formula, space group, method, remark, result
cubic As₃In₄Sb, P4̄3m, r²SCAN+rVV10, -, bulk modulus 56 GPa
GdO(IO3), Pca21, r²SCAN+rVV10, -, formation energy -1.9 eV/atom
Ba2NdPaAs4, P2/m, r²SCAN+rVV10, 4f levels left out, energy above hull 4 meV/atom; density 6.46 g/cm³; formation energy with spin-orbit coupling -1.468 eV/atom
monoclinic C₁₃H₉CoN₅O₅, C2/c, r²SCAN+rVV10, -, magnetic moment 0.1 μB/atom
tetragonal Am₄O₁₀Pu, I4/mmm, r2SCAN, -, magnetic moment 1.6 μB/atom
Li4RhGeO6, C2, HSE06, -, theoretical least direct gap 1.72 eV
Sr3PuO6, R-3, r2SCAN, -, magnetisation 0.13 T
orthorhombic GeSc₄Se₂, Cmcm, r2SCAN, -, mean Bader basin volume (Sc) 13.6 Å³; mean Bader basin volume (Ge) 35.5 Å³; mean Bader basin volume (Se) 29.4 Å³
monoclinic Pd₈Sb₂Si, C2/m, r2SCAN, -, unscreened plasma energy of free electrons 4.32 eV; least unscreened plasma energy over polarisations 3.09 eV; plasmonic quality −ε1/ε2 at 633 nm 0.34; sunlight absorbed by an opaque piece 40 %; daylight through a 10 nm film 30 %; width of hyperbolic range 0.00 eV
cubic AlFe₄Ta, F4̄3m, r²SCAN + SOC, -, spin magnetisation 1.15 T
trigonal AgCsF₆Si, P312, r2SCAN, -, formation energy -2.9 eV/atom
orthorhombic Ag₂Al₆Pd, Immm, r2SCAN, -, width of hyperbolic range 0.00 eV; mean interband ε2 from 800 to 2500 nm 9.9